Calculated properties

According to r2SCAN+rVV10, the reaction O-Zr(C5H5)(NMe2)2* + H2 → O-ZrH(C5H5)(NMe2)* + HNMe2 (co-reactant's ligand exchange; following O-H* + ZrCp(NMe2)3 → O-Zr(C5H5)(NMe2)2* + HNMe2; the grafted Zr is bonded to one O of the surface) on (101) surface of α-cristobalite SiO$_2$ with 4.9 Q³ silanols per nm² (1.63 nm² supercell) has a ΔZPE (adsorbed reactants → transition state) of 0.06 eV, a ZPE contribution to the barrier height measured from the separated reactants of 0.11 eV and a zero-point vibrational energy (ZPVE) correction to the adsorption energy prior to reaction of 0.05 eV.

At the r2SCAN+rVV10 level, the reaction Si2H6(g) → Si2H5* + H* (dissociative adsorption) at neighbouring atoms of two dimers in one row (bare Ge and bare Ge) on clean Ge(001)-2×1 (2.56 nm² cell) shows a zero-point vibrational energy (ZPVE) correction to the barrier height, measured from the adsorbed state of -0.07 eV, a zero-point vibrational energy (ZPVE) correction to the TS energy, relative to the separated reactants of -0.05 eV, a ZPE contribution to the adsorption energy of the precursor state before reaction of 0.02 eV and a ΔZPE of reaction (separated reactants → product) of 0.01 eV.

According to r2SCAN+rVV10, the etch step (*N)SiF3 + HF(g) + HF(g) → *NH + HF(g) + SiF4(g) (HF breaking the last Si-N back bond, with a second HF as the proton's relay; once the site has reacted with 2 HF; the site also has a dative bond to *NH2) on amorphous Si3N4 with 4.3 NH2 and 4.3 NH per nm² (at the Si that starts bonded to F at 1.61, F at 1.61, F at 1.63, N at 1.73 and N at 2.15 Å, whose 1.73 Å bond breaks, 1.16 nm² cell) (remark: one patch of a glass that a learned potential made; one site of one small amorphous model; the relay never takes the proton; the saddle covers only part of the step; the surface is metastable, as it has a lower form) has a ZPE correction to E$_a$ (adsorbed state → TS) of -0.06 eV and a zero-point vibrational energy (ZPVE) contribution to the transition state energy relative to isolated reactants of 0.09 eV.

According to r2SCAN+rVV10, the reaction GeH3CH3(g) → GeH2CH3* + H* (dissociative adsorption) at facing atoms of two dimer rows (bare Si and bare Si) on clean (001) surface of silicon with 2×1 periodicity (2.36 nm² surface cell) (remark: the saddle may be that of another motion) has a zero-point vibrational energy (ZPVE) correction to the barrier height, measured from the adsorbed state of 0.00 eV and a zero-point vibrational energy (ZPVE) correction to the TS energy, relative to the separated reactants of 0.02 eV.